Relaxed structures from a DFT study of an ordered monolayer of the amine C18H39N (R-NH2 → RNH2*, R = octadecyl) on bare Au(111)

They can include metastable forms, forms that only their symmetry keeps from distorting, and reference structures, such as a clean host or a free molecule. Many lattices were held, and may come from another functional. Learned potentials proposed many of the starting structures, and made any amorphous part.

A slab (20 Au, 36 C, 78 H and 2 N atoms), relaxed in rev-vdW-DF2 with the first 10 atoms held:
136
Lattice="-1.4497 7.5328 0 -4.3491 -2.5109 0 0 0 54" pbc="T T F"
Au -4.349 -0.837 1
Au -1.45 -0.837 1
Au -2.899 1.674 1
Au -4.349 4.185 1
Au -1.45 4.185 1
Au -2.899 -1.674 3.367
Au -4.349 0.837 3.367
Au -1.45 0.837 3.367
Au -2.899 3.348 3.367
Au -1.45 5.859 3.367
Au -2.851 -0.017 5.722
Au -1.392 2.489 5.723
Au -4.292 2.51 5.761
Au -5.729 5 5.77
Au -2.853 4.998 5.769
Au -1.36 4.141 8.149
Au -2.844 6.689 8.145
Au -4.274 -0.84 8.19
Au -2.795 1.638 8.15
Au -4.276 4.155 8.216
H -3.65 1.004 10.509
N -4.203 4.156 10.597
H -3.806 5.073 10.824
H -3.534 3.417 10.859
H -1.876 7.128 10.914
H -1.447 5.41 11.014
C -5.467 3.913 11.307
N -3.621 1.111 11.536
H -2.71 0.733 11.82
H -0.368 1.776 11.801
H -1.319 3.263 11.803
C -4.707 0.324 12.143
C -5.343 4.011 12.825
H -4.455 3.43 13.136
H -5.154 5.061 13.12
H -2.396 4.937 13.25
H -3.126 6.545 13.233
C -2.223 5.987 13.555
C -4.63 0.371 13.666
H -3.691 -0.116 13.997
H -4.548 1.424 13.987
H -2.406 2.705 14.038
H -1.55 1.166 14.053
C -1.467 2.223 14.37
C -2.093 6.057 15.076
H -1.16 5.543 15.38
H -1.967 7.11 15.39
H -2.758 -1.583 15.524
H -3.396 4.385 15.508
C -3.272 5.438 15.822
C -1.364 2.289 15.895
H -0.434 1.783 16.221
H -1.249 3.344 16.208
H -2.677 0.618 16.314
H -3.484 2.186 16.32
C -2.553 1.671 16.63
C -3.118 5.504 17.34
H -2.182 4.99 17.636
H -2.987 6.558 17.652
H -3.778 -2.126 17.804
H -4.422 3.838 17.796
C -4.292 4.894 18.101
C -2.421 1.735 18.152
H -1.493 1.216 18.46
H -2.288 2.788 18.466
H -3.739 0.075 18.594
H -4.538 1.647 18.602
C -3.606 1.129 18.904
C -4.132 4.972 19.618
H -3.197 4.456 19.915
H -3.995 6.028 19.92
H -0.441 -0.13 20.089
H -5.446 3.318 20.086
C -3.458 1.2 20.425
C -5.307 4.373 20.386
H -2.528 0.677 20.726
H -3.316 2.254 20.731
H -0.43 2.059 20.886
H -1.221 3.636 20.892
C -4.639 0.603 21.189
C -5.144 4.455 21.903
H -3.554 -2.022 22.204
H -4.211 3.935 22.198
H -1.452 -0.641 22.377
H -2.113 5.315 22.37
C -4.479 0.68 22.708
C -1.97 6.37 22.673
H -3.549 0.157 23.005
H -4.335 1.735 23.011
H -1.452 1.543 23.176
H -2.24 3.121 23.187
C -1.308 2.597 23.48
C -1.808 6.448 24.19
H -0.218 -0.03 24.493
H -5.224 3.416 24.485
H -3.129 4.797 24.646
H -2.466 -1.159 24.658
C -1.142 2.671 24.998
C -2.986 5.85 24.954
H -4.558 -0.362 25.29
H -0.999 3.725 25.303
H -2.458 1.018 25.462
H -3.251 2.592 25.478
C -2.317 2.072 25.769
C -2.831 5.918 26.473
H -1.245 -0.562 26.785
H -1.9 5.396 26.77
H -3.493 -1.7 26.919
H -4.149 4.26 26.905
C -4.014 5.311 27.223
C -2.152 2.142 27.288
H -1.219 1.622 27.579
H -2.013 3.195 27.595
H -3.468 0.486 27.74
H -4.259 2.06 27.764
C -3.327 1.537 28.055
C -3.88 5.366 28.744
H -2.306 -1.117 29.07
H -5.195 3.699 29.135
H -2.952 4.846 29.052
H -0.198 0.244 29.159
C -5.072 4.745 29.471
C -3.169 1.595 29.575
H -2.255 1.045 29.873
H -3.001 2.642 29.89
H -4.546 -0.015 29.99
H -0.927 4.099 30.058
C -4.366 1.02 30.332
C -4.945 4.79 30.991
H -4.028 4.278 31.327
H -3.443 -1.705 31.356
H -1.452 6.814 31.487
C -4.187 1.042 31.849
H -3.287 0.481 32.151
H -4.074 2.072 32.223
H -0.701 3.103 32.366

A slab (20 Au, 36 C, 78 H and 2 N atoms), relaxed in rev-vdW-DF2 with the first 10 atoms held:
136
Lattice="-1.4497 7.5328 0 -4.3491 -2.5109 0 0 0 54" pbc="T T F"
Au -4.349 -0.837 1
Au -1.45 -0.837 1
Au -2.899 1.674 1
Au -4.349 4.185 1
Au -1.45 4.185 1
Au -2.899 -1.674 3.367
Au -4.349 0.837 3.367
Au -1.45 0.837 3.367
Au -2.899 3.348 3.367
Au -1.45 5.859 3.367
Au -2.836 -0.022 5.72
Au -5.74 4.994 5.719
Au -4.31 2.484 5.777
Au -1.392 2.519 5.757
Au -2.832 4.989 5.777
Au -4.27 -0.889 8.109
Au -2.81 1.639 8.127
Au -4.27 4.167 8.184
Au -2.806 6.669 8.158
Au -1.369 4.146 8.301
H -3.305 -0.235 10.209
N -1.139 4.239 10.748
H -4.484 1.544 10.884
H -1.318 5.226 10.961
H -1.969 -0.241 11.123
N -2.995 -0.253 11.195
H -1.84 2.319 11.188
H -4.599 5.128 11.205
H -2.984 3.617 11.536
C -1.919 3.333 11.615
H -4.536 -1.504 11.849
C -3.431 -1.512 11.811
H -4.691 0.73 13.066
C -1.443 3.335 13.074
C -2.875 -1.628 13.22
H -3.219 5.837 13.171
H -1.831 1.241 13.444
H -4.629 3.776 13.489
H -1.669 4.315 13.536
H -3.098 -0.691 13.763
C -2.035 2.212 13.932
H -3.137 2.297 13.965
C -4.876 4.722 14.008
H -1.632 7.292 14.03
H -4.723 -0.364 15.317
C -1.479 2.198 15.36
H -3.238 4.634 15.412
C -4.342 4.686 15.438
H -1.742 0.083 15.74
H -4.633 2.573 15.797
H -1.714 3.158 15.857
H -4.584 5.645 15.935
C -1.998 1.045 16.223
H -3.103 1.079 16.26
C -4.882 3.536 16.281
H -1.639 6.095 16.308
H -0.338 1.02 17.612
C -1.444 1.057 17.65
C -4.339 3.548 17.708
H -3.233 3.512 17.677
H -3.153 6.478 18.046
H -4.605 1.439 18.098
H -1.694 2.021 18.133
H -4.593 4.514 18.186
C -1.956 -0.09 18.524
H -3.062 -0.055 18.564
C -4.858 2.405 18.576
H -1.614 4.954 18.612
C -1.399 -0.069 19.949
H -0.294 -0.109 19.908
C -4.302 2.431 19.998
H -3.197 2.394 19.957
H -4.569 0.323 20.399
H -1.647 0.899 20.425
H -3.121 5.355 20.351
H -4.552 3.399 20.472
C -3.364 6.323 20.829
H -3.019 -1.167 20.875
C -4.815 1.292 20.876
H -1.571 3.843 20.922
H -3.143 1.276 22.246
C -2.798 6.344 22.25
H -1.693 6.297 22.204
C -4.248 1.319 22.294
H -4.521 -0.786 22.703
H -1.587 -0.218 22.726
H -3.076 4.238 22.661
H -4.49 2.29 22.767
C -3.315 5.209 23.135
C -4.761 0.185 23.178
H -1.517 2.74 23.229
H -4.42 5.256 23.184
H -3.084 0.171 24.542
H -1.641 5.19 24.505
C -4.188 0.215 24.594
C -2.745 5.236 24.554
H -4.457 -1.89 25.014
H -3.019 3.13 24.974
H -2.984 6.207 25.027
H -4.428 1.186 25.067
C -3.258 4.103 25.445
H -1.454 1.636 25.536
C -0.349 1.593 25.484
H -4.363 4.147 25.496
H -3.018 -0.919 26.844
H -1.58 4.093 26.81
C -4.123 -0.879 26.899
C -2.685 4.136 26.862
H -2.951 2.032 27.287
H -2.925 5.109 27.333
H -1.487 7.061 27.331
H -4.364 0.094 27.366
C -0.277 0.503 27.798
H -4.297 3.046 27.81
C -3.193 3.005 27.757
H -1.381 0.545 27.856
H -1.51 3.01 29.114
H -4.386 5.537 29.144
C -4.041 -1.961 29.209
C -2.614 3.042 29.172
H -2.858 0.938 29.582
H -2.861 4.011 29.645
H -1.386 5.983 29.647
H -4.281 -0.987 29.674
H -4.207 1.933 30.13
C -3.104 1.902 30.065
C -1.627 6.954 30.118
H -1.28 -0.544 30.189
H -1.407 1.935 31.434
C -2.508 1.939 31.472
C -5.37 4.503 31.519
H -4.269 4.494 31.474
H -4.219 -2.108 32.044
H -2.814 2.849 32.012
H -2.826 1.071 32.072
H -1.338 6.16 32.139

A slab (20 Au, 36 C, 78 H and 2 N atoms), relaxed in rev-vdW-DF2 with the first 10 atoms held:
136
Lattice="-1.4497 7.5328 0 -4.3491 -2.5109 0 0 0 54" pbc="T T F"
Au -4.349 -0.837 1
Au -1.45 -0.837 1
Au -2.899 1.674 1
Au -4.349 4.185 1
Au -1.45 4.185 1
Au -2.899 -1.674 3.367
Au -4.349 0.837 3.367
Au -1.45 0.837 3.367
Au -2.899 3.348 3.367
Au -1.45 5.859 3.367
Au -4.291 2.487 5.724
Au -1.399 2.496 5.723
Au -2.828 -0.021 5.762
Au -5.75 4.997 5.772
Au -2.839 5.018 5.763
Au -4.269 -0.835 8.142
Au -2.818 1.674 8.187
Au -4.247 4.139 8.152
Au -1.345 4.136 8.169
Au -2.793 6.673 8.2
H -4.548 2.452 10.606
N -2.971 6.571 10.551
H -2.531 -1.1 10.668
H -1.441 1.115 10.875
H -2.462 5.727 10.861
H -4.29 -2.293 11.183
C -1.036 0.19 11.325
N -4.818 2.413 11.601
H -4.827 1.414 11.839
H -3.854 4.191 12.143
H -2.776 2.79 12.213
C -3.818 3.12 12.419
C -1.369 0.094 12.813
H -2.446 0.3 12.968
H -2.646 6.585 13.14
H -0.681 2.08 13.368
H -3.804 -1.701 13.499
C -0.526 1.026 13.678
C -4.108 2.973 13.91
H -5.161 3.253 14.101
H -4.02 1.904 14.191
H -3.277 4.877 14.518
H -2.129 3.537 14.598
C -3.183 3.809 14.797
C -0.824 0.881 15.169
H -0.727 -0.187 15.449
H -1.88 1.149 15.363
H -4.36 0.276 15.794
H -3.205 -1.06 15.858
C -4.26 -0.794 16.061
C -3.474 3.655 16.292
H -4.528 3.927 16.491
H -3.382 2.587 16.573
H -2.655 5.558 16.915
H -1.502 4.221 16.987
C -2.557 4.488 17.188
C -4.552 -0.974 17.55
H -0.113 0.464 17.81
H -1.256 1.81 17.754
H -3.718 0.916 18.193
H -2.579 -0.433 18.254
C -3.632 -0.158 18.454
C -2.849 4.321 18.68
H -2.76 3.249 18.95
H -3.902 4.595 18.882
H -2.018 6.215 19.321
H -5.225 2.357 19.387
C -1.93 5.142 19.586
C -3.933 -0.342 19.939
H -0.638 2.444 20.136
H -3.849 -1.417 20.198
H -3.102 1.543 20.595
H -1.964 0.192 20.661
C -3.019 0.468 20.854
C -2.228 4.963 21.075
H -2.145 3.89 21.337
H -3.282 5.24 21.274
H -1.395 6.85 21.733
H -4.606 2.989 21.792
C -1.311 5.775 21.99
C -3.331 0.28 22.337
H -4.387 0.555 22.528
H -3.249 -0.795 22.594
H -2.505 2.163 23.004
H -1.365 0.814 23.069
C -2.421 1.088 23.259
C -1.616 5.586 23.477
H -1.532 4.511 23.732
H -2.67 5.86 23.673
H -5.137 4.959 24.148
H -3.997 3.61 24.207
C -5.053 3.883 24.4
C -2.738 0.896 24.741
H -3.793 1.17 24.932
H -2.656 -0.18 24.995
H -1.91 2.777 25.414
H -0.772 1.427 25.476
C -1.828 1.701 25.667
C -5.366 3.689 25.884
H -5.279 2.613 26.137
H -2.074 6.468 26.074
H -3.406 4.232 26.63
H -4.553 5.574 26.57
C -4.464 4.497 26.817
C -2.146 1.506 27.148
H -3.204 1.774 27.334
H -2.06 0.43 27.4
H -1.342 3.391 27.831
H -4.537 -0.456 27.89
C -1.247 2.316 28.079
C -4.789 4.29 28.297
H -4.697 3.213 28.542
H -1.501 7.061 28.477
H -2.546 -1.358 29.004
H -2.841 4.839 29.065
C -3.902 5.097 29.245
C -1.569 2.109 29.558
H -2.632 2.359 29.741
H -1.464 1.035 29.809
H -0.8 4.007 30.245
H -3.976 0.18 30.306
C -0.688 2.935 30.494
C -4.238 4.877 30.721
H -5.303 5.123 30.893
H -4.135 3.801 30.966
H -2.033 -0.761 31.438
H -2.308 5.455 31.503
C -3.372 5.697 31.678
C -1.017 2.713 31.969
H -2.067 2.968 32.182
H -0.87 1.657 32.253
H -4.731 0.817 32.628
C -3.717 5.463 33.149
H -3.314 -1.796 33.36
H -3.591 4.402 33.423
H -3.074 6.059 33.816

A slab (12 Au, 18 C, 39 H and 1 N atoms), relaxed in rev-vdW-DF2 with the first 6 atoms held:
70
Lattice="0 5.0219 0 -4.3491 -2.5109 0 0 0 54" pbc="T T F"
Au -1.45 -0.837 1
Au -2.899 1.674 1
Au 0 1.674 1
Au -2.899 -1.674 3.367
Au -1.45 0.837 3.367
Au 0 3.348 3.367
Au -2.886 -0.001 5.751
Au -0.007 0.002 5.754
Au -1.445 2.53 5.756
Au -2.892 1.687 8.147
Au -4.328 -0.814 8.152
Au -1.421 -0.772 8.188
H -2.188 2.891 10.411
N -1.556 3.672 10.624
H -0.63 3.285 10.83
H -2.887 0.119 11.266
H -0.645 1.123 11.441
C -2.06 -0.487 11.69
C -0.985 0.439 12.241
H -2.483 -1.077 12.527
H -0.1 4.858 12.529
H -2.393 1.788 13.179
H -0.172 2.912 13.418
C -1.499 1.199 13.465
C -0.482 2.123 14.128
H -1.852 0.465 14.214
H -3.913 -0.962 14.36
H -1.946 3.308 15.199
H -4.117 2.023 15.379
C -1.007 2.76 15.414
H -1.283 1.961 16.129
C -0.011 3.708 16.076
H -3.405 0.662 16.248
H -1.471 -0.214 17.238
H -3.652 -1.45 17.362
C -0.507 4.285 17.401
C -3.864 2.734 18.054
H -0.731 3.456 18.1
H -2.896 2.214 18.199
H -0.967 1.291 19.254
C -4.344 -1.734 19.394
H -3.15 0.07 19.357
C -3.353 -0.773 20.046
H -0.199 -0.064 20.086
H -2.381 -1.288 20.183
H -0.454 2.797 21.255
C -3.83 -0.227 21.391
H -2.643 1.582 21.359
C -2.841 0.735 22.044
H -4.031 -1.071 22.079
H -1.867 0.224 22.179
H -4.294 1.785 23.257
C -3.321 1.273 23.392
H -2.133 3.084 23.377
H -3.522 0.425 24.075
C -2.334 2.232 24.055
H -1.361 1.719 24.188
H -3.791 -1.751 25.272
H -1.635 -0.451 25.42
C -2.818 2.757 25.406
H -3.023 1.901 26.077
C -1.834 3.707 26.085
H -0.859 3.195 26.208
H -3.285 -0.291 27.316
C -2.316 -0.809 27.445
H -1.113 1.01 27.494
C -1.319 0.128 28.123
H -2.521 3.348 28.102
H -0.356 4.643 28.302
H -1.694 0.487 29.094

A slab (12 Au, 18 C, 39 H and 1 N atoms), relaxed in rev-vdW-DF2 with the first 6 atoms held:
70
Lattice="0 5.0219 0 -4.3491 -2.5109 0 0 0 54" pbc="T T F"
Au -1.45 -0.837 1
Au -2.899 1.674 1
Au 0 1.674 1
Au -2.899 -1.674 3.367
Au -1.45 0.837 3.367
Au 0 3.348 3.367
Au -1.443 2.502 5.747
Au -2.892 -0.006 5.754
Au -4.34 2.504 5.751
Au -4.347 -0.845 8.139
Au -2.886 1.667 8.176
Au -1.438 4.17 8.163
H -3.724 -1.642 10.484
H -3.08 0.831 10.843
H -0.665 1.794 11.003
N -4.075 -1.048 11.243
C -3.165 0.032 11.623
H -2.151 -0.399 11.729
H -2.473 2.492 12.808
H -0.237 3.666 12.797
C -3.609 0.656 12.943
C -2.612 1.656 13.52
H -1.623 1.171 13.633
H -3.78 -0.16 13.668
H -4.044 -2.297 14.738
H -1.877 -0.999 14.827
C -3.069 2.214 14.868
C -2.075 3.176 15.513
H -3.263 1.373 15.563
H -1.101 2.664 15.645
H -3.524 -0.796 16.729
H -1.36 0.499 16.839
C -2.55 -1.308 16.862
C -1.562 -0.35 17.522
H -2.75 2.865 17.545
H -0.589 4.159 17.657
H -3.019 0.695 18.732
C -2.045 0.185 18.869
H -0.862 1.997 18.852
C -1.062 1.146 19.533
H -2.246 -0.665 19.55
H -0.087 0.638 19.671
H -2.526 2.186 20.74
C -1.552 1.677 20.879
H -0.371 3.491 20.871
C -0.573 2.639 21.549
H -1.753 0.826 21.558
H -3.947 -0.38 21.69
H -2.044 3.671 22.755
H -4.246 2.475 22.895
C -1.068 3.166 22.895
H -1.268 2.312 23.572
C -0.093 4.128 23.569
H -3.464 1.113 23.703
H -1.561 0.129 24.788
H -3.769 -1.065 24.934
C -0.584 4.644 24.92
C -3.953 -1.933 25.597
H -0.782 3.785 25.59
H -2.973 2.585 25.709
H -1.054 1.579 26.858
H -3.266 0.389 26.976
C -0.073 1.074 26.964
C -3.433 -0.485 27.634
H -0.251 0.206 27.628
H -2.451 -0.987 27.72
C -3.891 -0.015 29.013
H -0.512 3.019 28.953
H -3.165 0.678 29.469
H -4.019 -0.868 29.699

A slab (12 Au, 18 C, 39 H and 1 N atoms), relaxed in rev-vdW-DF2 with the first 6 atoms held:
70
Lattice="0 5.0219 0 -4.3491 -2.5109 0 0 0 54" pbc="T T F"
Au -1.45 -0.837 1
Au -2.899 1.674 1
Au 0 1.674 1
Au -2.899 -1.674 3.367
Au -1.45 0.837 3.367
Au 0 3.348 3.367
Au -2.904 0.016 5.754
Au -4.345 2.511 5.757
Au -1.465 2.508 5.753
Au -1.468 -0.825 8.148
Au -2.951 1.726 8.186
Au -0.019 1.701 8.151
H -2.159 0.415 10.422
N -2.533 1.35 10.619
H -1.745 1.968 10.833
H -0.128 3.431 11.227
H -4.249 -1.657 11.389
C -3.552 1.344 11.667
C -3.835 2.74 12.201
H -3.265 0.69 12.514
H -2.88 3.215 12.501
H -1.37 -0.315 13.116
H -1.235 2.175 13.348
C -0.418 0.169 13.411
C -0.721 1.512 14.067
H -4.317 2.011 14.17
H -4.119 -0.491 14.317
H -2.497 0.833 15.104
C -1.56 1.376 15.337
H -2.478 3.335 15.281
C -1.903 2.711 15.992
H -1.02 0.739 16.063
H -0.969 3.272 16.193
H -3.615 1.985 17.098
H -3.647 -0.521 17.237
C -2.689 2.561 17.293
C -3.051 -1.129 17.945
H -2.103 1.95 18.006
H -2.126 -0.548 18.131
H -0.394 0.643 19.074
H -0.441 3.161 19.214
C -3.819 -1.285 19.256
C -4.181 0.045 19.913
H -3.22 3.131 19.962
H -3.257 0.631 20.086
H -1.507 1.809 21.063
H -1.56 -0.697 21.207
C -0.582 2.394 21.234
H -4.32 -0.723 21.931
C -0.941 3.721 21.899
H -0.017 4.311 22.063
H -2.601 2.966 23.065
H -2.657 0.464 23.213
C -1.676 3.555 23.227
C -2.031 -0.142 23.898
H -1.056 2.951 23.917
H -1.105 0.447 24.055
H -3.68 -0.902 25.075
C -2.753 -0.315 25.233
H -3.744 1.611 25.252
H -2.125 -0.925 25.91
C -3.1 1.005 25.919
H -2.175 1.598 26.059
H -0.37 2.746 27.127
H -0.435 0.256 27.323
C -3.793 0.824 27.27
H -3.148 0.215 27.929
C -4.126 2.148 27.955
H -3.211 2.733 28.149
H -0.285 4.503 28.92

A slab (28 Au, 36 C, 78 H and 2 N atoms), relaxed in rev-vdW-DF2 with the first 14 atoms held:
144
Lattice="-2.8994 10.0437 0 -4.3491 -2.5109 0 0 0 54" pbc="T T F"
Au -4.349 -0.837 1
Au -1.45 -0.837 1
Au -2.899 1.674 1
Au -4.349 4.185 1
Au -1.45 4.185 1
Au -5.799 6.696 1
Au -2.899 6.696 1
Au -2.899 -1.674 3.367
Au -4.349 0.837 3.367
Au -1.45 0.837 3.367
Au -5.799 3.348 3.367
Au -2.899 3.348 3.367
Au -4.349 5.859 3.367
Au -2.899 8.37 3.367
Au -2.882 0.001 5.718
Au -1.444 2.525 5.749
Au -7.228 7.525 5.749
Au -4.35 2.505 5.767
Au -5.787 5.043 5.759
Au -2.874 5.017 5.755
Au -4.345 7.522 5.766
Au -4.311 -0.828 8.128
Au -1.436 -0.813 8.147
Au -2.849 1.659 8.16
Au -4.317 4.19 8.156
Au -1.378 4.186 8.204
Au -5.735 6.689 8.219
Au -2.862 6.708 8.169
H -2.869 4.132 10.455
H -2.916 9.539 10.476
N -1.855 4.159 10.615
N -6.25 7.066 10.625
H -5.991 8.044 10.793
H -1.612 5.099 10.943
H -1.542 2.139 11.027
H -3.653 0.655 11.065
H -3.698 6.359 11.207
H -5.868 5.128 11.282
C -1.411 3.111 11.54
C -5.792 6.159 11.678
C -4.306 0.788 11.951
C -4.356 6.449 12.094
H -4.158 1.834 12.292
H -4.282 7.502 12.433
H -2.043 3.089 12.453
H -6.443 6.211 12.576
H -4.052 -1.213 12.746
H -1.766 -0.152 12.774
H -3.951 4.466 12.861
H -1.762 5.703 13.005
C -3.914 -0.166 13.081
C -3.914 5.513 13.222
C -2.489 0.022 13.597
C -2.528 5.797 13.798
H -4.618 -0.031 13.926
H -2.348 1.078 13.9
H -4.654 5.57 14.045
H -2.479 6.849 14.139
H -5.18 8.095 14.474
H -2.911 9.216 14.547
H -2.294 3.815 14.639
H -4.376 2.404 14.676
C -2.162 -0.891 14.779
C -2.171 4.869 14.959
C -3.66 9.36 15.35
C -5.105 2.558 15.496
H -2.909 -0.727 15.58
H -0.647 0.369 15.677
H -4.977 3.609 15.82
H -2.9 5.015 15.781
H -5.537 5.948 16.25
H -3.469 7.375 16.193
H -4.906 0.573 16.338
H -2.62 1.646 16.373
C -3.335 8.426 16.516
C -4.765 1.625 16.658
C -6.271 6.098 17.067
C -3.346 1.805 17.194
H -4.07 8.584 17.329
H -6.137 7.147 17.399
H -5.49 1.785 17.481
H -3.208 2.854 17.519
H -6.077 4.105 17.89
H -3.158 -0.184 18.029
H -3.796 5.184 17.958
H -0.869 0.886 18.094
C -5.944 5.153 18.223
C -3.018 0.866 18.354
C -4.531 5.332 18.775
C -1.605 1.042 18.907
H -2.329 7.813 19.038
H -4.397 6.38 19.11
H -3.75 1.024 19.17
H -1.468 2.09 19.237
H -4.337 3.338 19.592
H -2.057 4.415 19.667
H -4.338 9.093 19.738
H -6.389 7.633 19.82
C -4.205 4.384 19.928
C -1.291 0.098 20.067
C -2.793 4.562 20.483
C -4.229 -2.252 20.629
H -4.94 4.532 20.742
H -2.658 5.608 20.823
H -2.027 0.26 20.88
H -4.085 -1.207 20.965
H -2.61 2.564 21.295
H -4.671 1.116 21.383
H -2.622 8.303 21.446
C -2.473 3.609 21.633
H -4.676 6.852 21.568
C -6.83 6.838 21.786
C -5.411 1.268 22.194
H -3.209 3.759 22.446
C -5.427 6.995 22.37
H -5.274 2.314 22.533
H -3.23 9.502 22.588
H -5.291 8.034 22.725
H -0.881 1.781 23.008
H -2.947 0.326 23.129
H -5.265 4.983 23.149
C -5.101 0.316 23.348
H -2.981 6.07 23.334
C -5.14 6.022 23.514
C -3.699 0.492 23.926
C -3.748 6.178 24.126
H -3.564 1.542 24.25
H -1.499 2.973 24.151
H -5.902 6.152 24.306
H -3.635 7.207 24.517
H -3.544 -1.488 24.78
H -3.576 4.149 24.848
H -1.235 -0.437 24.911
C -3.408 -0.439 25.103
H -5.641 2.732 25.113
C -3.467 5.176 25.246
C -2.007 -0.254 25.678
H -4.16 -0.267 25.893
C -2.085 5.343 25.871
H -1.864 0.775 26.046
H -4.242 5.278 26.027
H -1.977 6.338 26.329
H -1.815 -0.941 26.517
H -1.899 4.592 26.653

A slab (28 Au, 36 C, 78 H and 2 N atoms), relaxed in rev-vdW-DF2 with the first 14 atoms held:
144
Lattice="-2.8994 10.0437 0 -4.3491 -2.5109 0 0 0 54" pbc="T T F"
Au -4.349 -0.837 1
Au -1.45 -0.837 1
Au -2.899 1.674 1
Au -4.349 4.185 1
Au -1.45 4.185 1
Au -5.799 6.696 1
Au -2.899 6.696 1
Au -2.899 -1.674 3.367
Au -4.349 0.837 3.367
Au -1.45 0.837 3.367
Au -5.799 3.348 3.367
Au -2.899 3.348 3.367
Au -4.349 5.859 3.367
Au -2.899 8.37 3.367
Au -4.342 2.508 5.748
Au -1.443 2.526 5.747
Au -5.775 5.027 5.723
Au -2.887 5.017 5.74
Au -4.35 -2.496 5.776
Au -2.867 0.004 5.786
Au -4.333 7.565 5.754
Au -5.774 6.696 8.112
Au -2.844 6.698 8.115
Au -4.369 -0.773 8.168
Au -1.468 -0.796 8.214
Au -2.908 1.748 8.192
Au -4.324 4.218 8.201
Au -1.432 4.218 8.23
H -4.292 5.481 10.543
N -4.134 9.035 10.495
H -3.126 9.188 10.607
H -4.323 8.032 10.706
H -2.178 6.278 10.9
H -3.074 -0.232 11.117
H -1.726 0.913 11.199
C -2.01 -0.137 11.399
N -4.207 6.102 11.362
C -2.807 6.183 11.806
H -2.318 4.088 12.086
H -4.798 5.706 12.101
H -4.521 2.774 12.441
H -2.682 7.124 12.379
H -6.894 7.018 12.607
C -2.314 5.025 12.675
C -1.806 -0.517 12.867
H -4.951 8.455 12.975
C -5.272 2.778 13.255
C -3.287 9.775 13.392
H -2.536 0.031 13.489
H -3.029 4.88 13.509
H -0.249 0.809 13.605
H -5.255 3.8 13.686
H -4.83 0.765 13.929
H -2.725 2.11 14.236
C -4.865 1.79 14.349
H -5.174 6.417 14.309
H -3.138 7.875 14.402
C -2.964 8.944 14.635
C -3.523 2.122 15.002
H -1.302 4.28 15.128
C -5.883 6.601 15.142
H -3.554 3.162 15.384
H -5.714 7.652 15.448
H -3.675 9.189 15.446
H -3.169 0.132 15.782
H -1.008 1.398 15.98
H -5.689 4.616 15.98
H -3.397 5.669 15.993
C -3.152 1.179 16.147
C -5.54 5.666 16.301
C -1.786 1.474 16.764
C -4.115 5.84 16.821
H -3.932 1.231 16.932
H -1.757 2.524 17.113
H -6.255 5.831 17.13
H -3.965 6.892 17.134
H -1.52 -0.511 17.593
H -3.633 -1.856 17.676
H -3.908 3.858 17.669
H -1.632 4.949 17.715
C -1.429 0.543 17.924
C -3.778 4.911 17.986
C -4.377 -1.736 18.488
C -2.366 5.108 18.53
H -2.176 0.663 18.734
H -4.285 -0.686 18.825
H -4.509 5.07 18.802
H -2.238 6.164 18.844
H -2.677 8.829 19.307
H -2.146 3.132 19.385
H -4.775 7.458 19.38
H -4.234 1.752 19.452
C -6.922 7.369 19.642
C -2.033 4.187 19.702
C -5.514 7.585 20.196
C -4.978 1.888 20.263
H -2.511 -1.409 20.533
H -0.412 -0.038 20.458
H -2.776 4.338 20.509
H -4.87 2.941 20.591
H -5.271 5.593 21.011
H -4.739 -0.096 21.09
H -3.016 6.719 21.101
H -2.493 1.057 21.194
C -5.166 6.643 21.348
C -4.642 0.955 21.424
C -3.76 6.855 21.91
C -3.245 1.176 22
H -1.045 3.595 22.227
H -5.907 6.77 22.162
H -3.653 7.905 22.244
H -3.151 2.226 22.341
H -3.551 4.866 22.742
H -2.977 -0.816 22.8
H -5.628 3.444 22.817
H -0.761 0.387 22.948
C -3.426 5.917 23.071
C -2.907 0.231 23.153
C -2.017 6.108 23.628
C -1.522 0.474 23.749
H -3.672 0.332 23.945
H -4.164 6.064 23.884
H -6.239 4.648 23.953
H -1.457 1.519 24.112
H -3.899 2.687 24.511
H -1.832 4.122 24.469
H -4.157 8.518 24.541
H -6.273 7.163 24.619
C -1.69 5.172 24.793
C -1.165 -0.479 24.89
C -4.621 2.832 25.336
C -7.005 7.278 25.441
H -2.419 5.333 25.612
H -1.901 -0.367 25.709
H -4.482 3.873 25.679
H -4.011 -1.719 25.782
H -4.422 0.82 26.154
H -2.365 7.788 26.265
C -4.3 1.868 26.477
C -6.647 6.331 26.585
H -3.264 1.99 26.834
H -5.623 6.506 26.952
H -4.974 2.029 27.334
H -2.985 8.972 27.437
